crystal; case; method; remark; vibrational frequency in the harmonic approximation [cm^-1]
hydroxylated α-cristobalite SiO₂(101) (single silanols, 4.9 OH/nm²); "loss peak (mostly the O-H stretch of hydrogen-bonded OH bonded to Si; the higher in wavenumber of 2 such) in the infrared difference spectrum (after less before, reacting groups only, field normal to the surface, 20 cm-1 line width) of the step O-Ru(C5H5)(CO)2* + H2O → O-Ru(OH)(CO)2* + CpH (earlier: RuCpEt(CO)2 binds at O-H and loses Et as C2H6), lateral cell size 1.6 nm²"; r2SCAN+rVV10; "such values missed their lab check in r2SCAN+rVV10; the product may have lower forms"; 3625